With DFT (PBEsol), we obtain for a (10-10) slab of Cu2Al3 (space group P-3m1) (d_slab = 14.4 Å) (remark: doubtful: it includes the strain energy of another functional's geometry) a specific surface energy of 1.62 J/m².
Calculations on InAl6P5As2 (space group Imm2) with MACE-MPA-0 (machine-learned potential) yield a Voigt–Reuss–Hill shear modulus of 39.35 GPa and an E_Hill of 102.7 GPa.
With DFT (PBEsol), we obtain for InAlO3 (space group R32) a bulk modulus B of 201 GPa.
With DFT (PBEsol), we obtain for B2NP (space group P3m1) (remark: doubtful: it includes the strain energy of another functional's geometry) a formation energy of -0.34 eV per atom.